Calculated properties

r2SCAN+rVV10 predicts that SnNbF₆ in I4/mmm has a cell volume per atom of 15.3 A^3/atom.
r2SCAN+rVV10 predicts that Y₂Zr₂O₂N₂I₃F in P3̄m1 has a magnetic moment per atom of 0.00 μB per atom.
r2SCAN+DMFT at 600 K with a fixed double counting, paramagnetic gives MoSi in P4/nmm a DMFT bandgap E_g in the PM phase of 0.0 eV, a mass enhancement m*/m from DFT+DMFT of 1.08, an electronic specific heat coefficient γ per formula unit from dynamical mean-field theory of 1.4 mJ/(mol K²), an instantaneous local moment from dynamical mean-field theory of 1.7 μB and a local magnetic moment at long times in dynamical mean-field theory of 0.05 μB.
r2SCAN meta-GGA predicts that Al2HfN3 in R-3m has a cell volume per atom of 11.8 A^3/atom.
r2SCAN+rVV10 predicts that OsSb2O7 in P21/c has an enthalpy of formation of -1.37 eV atom⁻¹.
r2SCAN meta-GGA predicts that Mn₃WN₄ in Pmn2₁ has a maximum local magnetic moment of 3.74 μB, a magnetization of 0.00 T and a magnetic energy difference ΔE = E_other − E_FM (lowest-energy other order) of -276 meV per magnetic atom.
r2SCAN+rVV10 predicts that MgMnFeS₃ in P4/nmm has a maximum local magnetic moment of 4.30 μB, a magnetization of 0.00 T, a magnitude of the spin polarization at the Fermi level of 0.00 % and a magnetic energy difference ΔE = E_other − E_FM (lowest-energy other order) of -136 meV per magnetic atom.
r2SCAN meta-GGA predicts that Ni₃PdP₂(112̄3) surface in P6̄2m (without spin polarization) has a surface energy of 1.07 J/m^2.
r2SCAN meta-GGA predicts that half-Heusler YNiSb(100) surface (without spin polarization) has a surface energy of 1.29 J/m^2.
r2SCAN meta-GGA predicts that Mg-Tschermak pyroxene (MgAl₂SiO₆) has a cell volume per atom of 10.0 A^3/atom.
r2SCAN meta-GGA gives Nb₃N₄ in Cmcm a magnetic moment per atom of 0.00 μB per atom.
r2SCAN meta-GGA gives DyCoGe in Pnma an enthalpy of formation of -0.65 eV atom⁻¹.
r2SCAN meta-GGA gives InHf3N5 in C2/m a volumetric mass density of 9.91 g cm⁻³, a formation energy with respect to competing phases of 116 meV/atom and a crystal binding energy relative to isolated atoms of 6.41 eV atom⁻¹.
r2SCAN+U gives Ni₂AuF₆ in P2₁/c a theoretical band gap of 1.22 eV.
r2SCAN+rVV10 gives TaVSbTe6 in P2 a volumetric mass density of 7.05 g cm⁻³, a formation energy with respect to competing phases of 91 meV/atom, a crystal binding energy relative to isolated atoms of 3.73 eV atom⁻¹ and a total DOS at the Fermi energy of 0.55 per eV per atom.
r2SCAN meta-GGA predicts that Cu₂Be₂GeO₅ in P2₁/m has an enthalpy of formation of -1.83 eV atom⁻¹.
r2SCAN+rVV10 gives LaMg2AsS5 in P-1 a magnetic moment per atom of 0.00 μB per atom.
r2SCAN meta-GGA gives the (210) surface of LuCoC in P21/c (no spin) a work function of 2.75 eV.
r2SCAN+rVV10 predicts that PdTl₆Te₂ in Fm3̄m has a magnetic moment per atom of 0.00 μB per atom.
r2SCAN meta-GGA gives BCN in P2/m an enthalpy of formation of -0.75 eV atom⁻¹.
r2SCAN meta-GGA gives NiZrWN4 in P2/c a cell volume per atom of 12.1 A^3/atom.
r2SCAN meta-GGA gives ordered Sc₀.₇₅Ga₀.₂₅N in Pmn2₁ a cell volume per atom of 11.4 A^3/atom.
r2SCAN+rVV10 predicts that CuMnCrO₄ in Imma has an enthalpy of formation of -1.92 eV atom⁻¹.
HSE06+D3 predicts that Cd₂GeTe₄ in I4̄ has a theoretical band gap of 1.34 eV.
r2SCAN+U+rVV10 predicts that Co2Sb2O5 in P-1 has a theoretical band gap of 2.62 eV.
r2SCAN meta-GGA gives ScZrTa3Os5 in R3m a magnetic moment per atom of 0.00 μB per atom.
r2SCAN+rVV10 gives ordered NiHf₀.₅Zr₀.₅S₃ in R3 a theoretical direct band gap of 1.41 eV.
r2SCAN+rVV10 gives ScAlZrSe5 in Pm an enthalpy of formation of -1.51 eV atom⁻¹.
r2SCAN+U predicts that ludwigite-type Ni₂MnO₂(BO₃) has a cell volume per atom of 9.4 A^3/atom.
r2SCAN+rVV10 predicts that Bi₂MnSnS₆ in P2₁/c has a maximum local magnetic moment of 4.24 μB, a magnetization of 0.00 T and a magnetic energy difference ΔE = E_other − E_FM (lowest-energy other order) of -16 meV per magnetic atom.
r2SCAN meta-GGA gives MnFe6Ga in P-6m2 a volumetric mass density of 7.87 g cm⁻³, a formation energy with respect to competing phases of 118 meV/atom, a crystal binding energy relative to isolated atoms of 4.21 eV atom⁻¹ and a total DOS at the Fermi energy of 0.67 per eV per atom.
r2SCAN meta-GGA gives CrNb14N15 in P-62m an enthalpy of formation of -1.28 eV atom⁻¹.